We ran LAK on antiperovskite CdCNi3 (remark: doubtful: it includes the strain energy of another functional's geometry) and found that its enthalpy of formation is 0.12 eV/atom.

We ran PET-OMat-S (machine-learned potential) on monoclinic AgCuNiSn in Pm and found that its enthalpy of formation is 0.03 eV/atom.

We ran LDA on trigonal NbWSe2S2 in P3m1 ((2,2) superlattice) (remark: doubtful: it includes the strain energy of another functional's geometry) and found that its enthalpy of formation is -0.93 eV/atom.

We ran optB88-vdW on tetragonal Sn4TeSSe2 in P4/mmm ((1,1) superlattice) and found that its enthalpy of formation is -0.45 eV/atom.

We ran MACE-MPA-0 (machine-learned potential) on tetragonal Cu2OS in P-4m2 and found that its enthalpy of formation is -0.38 eV/atom.

When monoclinic Zr2TaTiSi4 in Pm ((2,2) superlattice) is calculated with PET-MAD-S 1.6 (machine-learned potential), the enthalpy of formation is -0.81 eV/atom.

When hexagonal SbTaC2 in P63mc is calculated with r2SCAN+D3(BJ), the enthalpy of formation is 0.57 eV/atom.

We ran r²SCAN on tetragonal KAlF4 in I-4m2 and found that its enthalpy of formation is -3.53 eV/atom.